Simulation summary

Crystal, Space group, Case, Method, Remark, Result
β′-molybdenum(VI) oxide, -, "point defect In_Mo (site 1 of 2), 1 in 8", DD-RSH-CAM, -, computed energy separation between the highest filled and lowest empty states 1.673 eV; largest local spin magnetic moment μ_spin 0.808 Bohr magnetons
HfZr2SnSe8, "P-3m1, trigonal", "point defect Nb_Hf, 1 in 4", HSE06+D3(BJ), -, computed energy separation between the highest filled and lowest empty states 0.000 eV; largest local spin magnetic moment μ_spin 0.718 Bohr magnetons
InAl3B2P6, "P3m1, trigonal", -, DFT-LDA, -, computed energy separation between the highest filled and lowest empty states 0.000 eV
NbVI6, "P-31m, trigonal", "neutral point defect H_i, 24-atom cell", DFT-LDA, "doubtful: the moment doesn't fit the electron count, so bands are partly filled on this k-mesh", computed energy separation between the highest filled and lowest empty states 0.000 eV
PbN3Br, "Pnma, orthorhombic", "point defect C_N (site 3 of 3), 1 in 24", revPBE0, -, computed energy separation between the highest filled and lowest empty states 2.236 eV; net magnetic moment of the simulation cell (spin only) 1 Bohr magnetons; largest local spin magnetic moment μ_spin 0.282 Bohr magnetons
2H-YCuO2, "P6_3/mmc, hexagonal", "point defect P_Cu, 1 in 8", DFT-LDA, -, computed energy separation between the highest filled and lowest empty states 0.190 eV
Sn3PtS3Se5, "P3m1, trigonal", "point defect Zr_Pt, 1 in 4", rVV10, -, computed energy separation between the highest filled and lowest empty states 0.196 eV
In6P3AsSb2, Pm, -, r2SCAN meta-GGA, -, computed energy separation between the highest filled and lowest empty states 0.038 eV